DFT results

With scalar-relativistic Hartree-Fock, we obtain for the titanium–bromine neutral-atom pair in isolation (lowest state found, impact parameter b = 0, vs. E$_{cm}$) (remark: not checked against measurements) an apsis of the collision at 1000 eV of 0.547 Å and an apsis of the collision at 3000 eV of 0.3811 Å.
With r²SCAN+rVV10, we obtain for Bi_2 cluster on monolayer WSe$_2$ (most stable structure that is 3D or stands on the surface) a minimum intra-cluster Bi-Bi bond length of 2.67 Å, a nearest-neighbour distance to surface Se of 3.72 Å, a cluster net charge from Bader analysis of 0.04 e, a sum of the Hirshfeld spin moments of the cluster atoms of 0.0 μB and a binding energy of the cluster to the surface, relative to the free cluster in the same frozen geometry (positive if bound) of 0.29 eV.
Calculations on the reaction Ta(NMe2)5 → Ta(NMe2)4* + NMe2* (Ta(NMe2)5 = pentakis(dimethylamido)tantalum) at a full inhibitor layer of aniline (bound by aniline → C6H6N* + ½ H2; 1.9 per nm²) on clean Ru(0001) surface (A = 1.57 nm² per cell) with rev-vdW-DF2//r²SCAN+rVV10 (remark: not checked against measurements; a product has no bond to the surface, and might desorb) yield an energy change of reaction from isolated reactants to adsorbed products of -0.33 eV.
With PBEsol ΔSCF on r²SCAN+rVV10 geometries, we obtain for an O atom (in C6H17N2OZr; bonded to H and Zr, and to Zn of the surface; accepting an H bond from O, donating an H bond to O) of the adsorbed product of the step O-Zr(NEtMe)3* + H2O → O-Zr(NEtMe)2(OH)* + HNEtMe (earlier: Zr(NEtMe)4 binds at O-H and loses NEtMe as HNEtMe) on OH-terminated amorphous InGaZnO$_4$ (6.9 OH nm⁻²) (at a coverage of 0.86/nm²) (remark: not checked against measurements; one small patch, and a learned potential made the glass; the surface is metastable, as it has a lower form; the product may have lower forms) a shift in O 1s core ionisation energy relative to oxygen attached to 2 H in H$_2$O gas of -4.06 eV.
Calculations on Ta on Si's site in GeSi3 (P-4m2) (an ordered alloy, on the 2g site with 2 Si + 2 Ge neighbours at a mean 2.38 Å) with r²SCAN (remark: may be far off, from a poor partition) yield a tantalum Bader net charge at a total defect charge of +1 of 1.02 e, a tantalum Bader net charge at a total defect charge of 0 of 1.02 e and a tantalum Bader net charge at a total defect charge of -1 of 0.95 e.
Calculations on NH$_2$N* dissociation to NHN* + H* at the (110) surface of molybdenum with rev-vdW-DF2 (remark: not checked against measurements) yield a reaction energy E$_{rxn}$, non-interacting separate adsorbates of -0.62 eV.
With dielectric-dependent range-separated hybrid r²SCAN, we obtain for a vacancy of S in free-standing monolayer WS2 (2H) under 4% biaxial tension (remark: such values missed their lab check) an acceptor ionization energy (0/−) of 1.67 eV, a (0/−) thermodynamic transition level below the conduction band edge of 0.23 eV and a position of the 0/-1 defect transition level relative to E$_{vac}$ of -4.49 eV.
Calculations on monoclinic (P21/c) HfO2 with uncompensated vacancies on 1.56% of the O sites (clamped to the polar phase's (111) plane at 0% biaxial strain, in its own lowest orientation, Hf32O63 cell) with PBEsol (remark: not checked against measurements; the monoclinic phase is strongly distorted) yield a pseudocubic short-axis length of 5.049 Å, an intermediate pseudo-cubic cell parameter of 5.161 Å and a longest pseudocubic lattice parameter of 5.381 Å.
Calculations on anatase TiO$_2$:Al (2 Al replacing Ti, 1 O vacancy, 16-formula-unit cell) (one special quasirandom structure, stress-free, space group P1) with r²SCAN+rVV10 (remark: not checked against measurements) yield a calculated E$_{gap}$ of 2.81 eV.
Calculations on O on P's site next to interstitial H in zinc-blende GaP (F-43m) (in its lowest form at each charge) with r²SCAN (remark: not checked against measurements) yield a (2+/0) thermodynamic transition level above the valence band edge of 0.25 eV, a pressure coefficient of ε(+2/0) − E$_V$ of -53 meV/GPa and a shift per unit pressure of the (+2/0) trap depth measured from the conduction band edge, E$_C$ − E$_T$ of 33 meV/GPa.
With scalar-relativistic r²SCAN, we obtain for the tin–hafnium neutral-atom pair in isolation (putative electronic ground state) a splitting between the two lowest-energy electron configurations found (R = 1 Å) of 0.30 eV, a splitting between the two lowest-energy electron configurations found (R = 1.1 Å) of 0.19 eV, a splitting between the two lowest-energy electron configurations found (R = 1.2 Å) of 0.03 eV, a splitting between the two lowest-energy electron configurations found (R = 1.3 Å) of 0.26 eV, a splitting between the two lowest-energy electron configurations found (R = 1.4 Å) of 0.21 eV and a splitting between the two lowest-energy electron configurations found (R = 1.5 Å) of 0.07 eV.
With optB88-vdW//rev-vdW-DF2, we obtain for H* + TiBr$_4$* → HBr* + TiBr$_3$* on Si-terminated C54-structured TiSi$_2$(111) (remark: this method puts whole depositions too far uphill) a reaction energy E$_{rxn}$, non-interacting separate adsorbates of 1.03 eV.
With optB88-vdW//r²SCAN+rVV10, we obtain for the reaction Mo(cht)(CO)3 → Mo(cht)(CO)2* + CO (Mo(cht)(CO)3 = tricarbonyl(cycloheptatriene)molybdenum) on a-MoO$_3$ surface (4.1 OH nm⁻²) representing the native oxide of molybdenum (A = 1.46 nm² per cell) (remark: r2SCAN+rVV10 missed its lab check on barriers; from a constrained structure, not a true saddle; one patch of a glass that a learned potential made) a ΔE$_{TS}$ (vs. separated reactants) of -1.05 eV.
Calculations on an ordered monolayer of the phosphonic acid C2H7O3P (R-PO(OH)2 → RPO3H* + H*, R = ethyl, H* on a surface anion) on bare m-HfO$_2$($\bar{1}$11) surface with BEEF-vdW on rev-vdW-DF2 geometries (remark: this kind of calculation missed its lab check; at one density or more, a proton has passed between the heads, so the equation gives their average form; at one density or more, protons moved, so the layer isn't quite the equation's product) yield a molecular surface concentration (2.29 or 4.58, whichever has the lower energy per molecule) of 2.29 molecules/nm².
With PW6B95-D3(BJ)//ωB97X-D3(BJ), we obtain for the silylation channel of the gas-phase SiH$_3$N(CH$_3$)$_2$ + SiH$_4$ reaction leading to Si$_2$H$_6$ + HN(CH$_3$)$_2$ (remark: not checked against measurements) a reaction enthalpy ΔH$_r$ (298 K) of 44.8 kJ mol⁻¹.
With PBE0-D3(BJ), we obtain for the gas-phase reaction BCl2(OtBu) → BCl2(OH) + Me2C=CH2 a transition-state imaginary wavenumber (magnitude) of 845 cm^-1, a breaking C-H bond length in the transition state of 1.212 Å, a breaking O-C bond length in the transition state of 2.358 Å and a TS O-H bond distance (bond being made) of 1.507 Å.
With rev-vdW-DF2//r²SCAN+rVV10, we obtain for HCl on the α-cristobalite SiO$_2$(101) facet with 4.9 Cl atoms per nm² (undissociated, 0.61 molecules/nm²) (remark: not checked against measurements) an E$_{ad}$ (negative values indicate attraction to the surface) of -0.15 eV.
Calculations on the reaction [C4H7O2]* + MoO2Cl2 → Cl* + [C4H7O2]MoO2Cl at a full inhibitor layer of butanoic acid (bound by nPrCOOH + NH2* → C4H7O2* + NH3; 4.3 per nm²) on amorphous Si$_3$N$_4$ with 4.3 NH$_2$ and 4.3 NH per 100 Å² of surface (A = 1.16 nm² per cell) with rev-vdW-DF2//r²SCAN+rVV10 (remark: not checked against measurements; a higher saddle may lie on the way; from a constrained structure, not a true saddle; its edge-sharing tetrahedra may be unusually reactive; one patch of a glass that a learned potential made; other bonds change too; the slab has a lower form; the true top may be higher) yield a ΔE$_{TS}$ (vs. separated reactants) of 2.48 eV and an E$_a$ from the adsorbed state of 3.23 eV.
With r²SCAN-D4/SMD//B3LYP-D4, we obtain for the aqueous reaction SiH2F(GeH3) + H2O2 → SiH2F(OGeH3) + H2O (undissociated molecules at 1 mol/L in pure water, no explicit solvent) (remark: checked against only a few measurements) a reaction free energy at 25 °C of -455.1 kJ mol⁻¹.
Calculations on Pd on Ti's site in amorphous TiN (mean over sites) with r²SCAN (remark: not checked against measurements; a learned potential made the glass; some hops end in hardly any well; sites were chosen for an easy hop of the host's atom) yield a migration barrier into a neighboring Ti vacancy of 0.53 eV and an E$_a$(vacancy hop) − E$_a$(Ti self-hop), from barrier difference minus vacancy binding of -0.55 eV.
With r²SCAN+rVV10, we obtain for GaEt3 adsorbed on Si(100)-(2×1), with one F on each dimer atom (undissociated, 0.85 molecules/nm²) (remark: at best metastable, as a reacted form is lower in r2SCAN+rVV10) a substrate deformation energy E$_{def}$,sub of 0.04 eV, an adsorbate strain energy (distortion/interaction analysis) of 0.08 eV, an interaction energy (E$_{int}$) of the distorted fragments, adsorbate and surface of -0.74 eV and a nonlocal dispersion component of E$_{ads}$ of -0.44 eV.
Calculations on the gas-phase dissociative ionization e⁻ + Si(CH2SiMe3)(OMe)3 → Si(CH2SiMe3)(OMe)2⁺ + OCH3 + 2 e⁻ with PBE0-D3(BJ)//ωB97X-D3(BJ) (remark: not checked against measurements) yield a thermodynamic threshold energy at 0 K of 10.52 eV.
With LAK on r²SCAN geometries, we obtain for an In atom (bonded to 5 O; to 6 O without the defect; 2.37 Å from the defect) at an O vacancy (charge 0; the missing O was bonded to 3 In and 1 Zn; nearest metals Zn at 1.5 Å, In at 2.0 Å, In at 2.4 Å, In at 2.7 Å and In at 3.4 Å) in amorphous multicomponent oxide with In, Ga and Zn cations in a mole ratio of 3:1:2 (remark: such values missed their lab check, which had only other elements; a learned potential made the glass; includes a lasting rearrangement of the glass) a ¹¹⁵In C_Q of 339 MHz.
With r²SCAN+rVV10, we obtain for aniline adsorbed on bare MgO(100) (undissociated, 0.71 molecules/nm²) a substrate deformation energy E$_{def}$,sub of 0.07 eV, an adsorbate strain energy (distortion/interaction analysis) of 0.02 eV, an interaction energy (E$_{int}$) of the distorted fragments, adsorbate and surface of -1.04 eV and a nonlocal dispersion component of E$_{ads}$ of -0.39 eV.
Calculations on a pair made of C replacing O and the H interstitial in beta-Ga$_2$O$_3$ (charge +1, at a 3-fold site of O, C1 symmetry, atom: the defect's C, with 1 O and 3 Ga as neighbours) with r²SCAN yield an Einstein frequency along the stiffest axis (all other atoms fixed) of 798 cm^-1, an Einstein wavenumber along the intermediate principal axis (all other atoms fixed) of 734 cm^-1 and a lowest principal Einstein frequency of the atom with the rest of the lattice held fixed of 577 cm^-1.
With harmonic transition-state theory on rev-vdW-DF2, we obtain for the reaction NH* → H* + N* on Si-terminated IrSi(011) (axes b < a < c) (remark: this method missed its lab check on barriers) a lg(k$_{fwd}$/s⁻¹) at 200 °C of -1.3, a lg(k$_{fwd}$/s⁻¹) at 300 °C of 1.2, a lg(k$_{fwd}$/s⁻¹) at 400 °C of 3.0 and a common logarithm of the rate constant of the back reaction in s⁻¹ per site, at 300 °C and unit coverages of 6.3.
Calculations on t-Hf$_{0.5}$Zr$_{0.5}$O$_2$:Ba (P42/nmc) with 6.25% Ba on the cation sublattice and 3.12% charge-compensating V_O on the O sublattice (fully relaxed Hf$_{15}$Zr$_{15}$Ba$_2$O$_{62}$ supercell, one special quasi-random structure) with r²SCAN+rVV10 (remark: the tetragonal cell is distorted, and is tetragonal only on average) yield an average dynamical charge of Ba, Born (transverse) of 2.84 e, an average dynamical charge of Hf, Born (transverse) of 5.23 e, an average dynamical charge of Zr, Born (transverse) of 5.33 e and an average dynamical charge of O, Born (transverse) of -2.65 e.
With optB88-vdW//rev-vdW-DF2, we obtain for Mo(NH$_2$)F$_3$* → Mo(NH$_2$)F$_2$* + F* on the Mo/N-terminated β-Mo$_2$N(001) surface (remark: this method puts whole depositions too far uphill) a reaction energy E$_{rxn}$, non-interacting separate adsorbates of 0.42 eV.
Calculations on the band of the Ge-O stretch of O bonded to Ge and Hf (mixed with the Hf-O stretch of O bonded to Ge and Hf; motion of the slab's own bonds; the lower in wavenumber of 2 such; one mode per cell) at the reacting site after the step O-H* + Hf(NMe2)4 → O-Hf(NMe2)3* + HNMe2 on germanium (100)-(2×1) surface with one OH group and one hydrogen atom per dimer and the groups lined up on one side of the row (in-plane cell area of 1.3 nm²) with PBEsol (remark: not checked against measurements; the product may have lower forms) yield an absolute IR intensity A per cell (E-field perpendicular to the surface) of 0.3 km/mol.
Calculations on the reaction GeH$_2$(OH)⁺(g) → GeH(OH)(g) + H⁺(g) with ωB97M-V//ωB97X-D3(BJ) (remark: not checked against measurements) yield a dissociation energy D_0 of 7.70 eV.
With r²SCAN-D4//ωB97X-D3(BJ), we obtain for the gas-phase dissociative electron attachment e⁻ + Si(nBu)Cl2 → SiCl2⁻ + nBu (remark: not checked against measurements) a thermodynamic threshold energy at 0 K of 0.66 eV.
Calculations on Mg replacing Ru in Ru$_2$Al$_3$ (I4/mmm) with PBEsol (remark: not checked against measurements) yield a relative formation energy of Mg (most stable site = 0) under extreme Ru-rich conditions, at which a native defect forms at no energy cost of 2.74 eV, a relative formation energy of Mg (most stable site = 0) under extreme Al-rich conditions, at which a native defect forms at no energy cost of 0.00 eV and a relative formation energy of Mg (most stable site = 0) at chemical potentials midway between the two limits of 0.92 eV.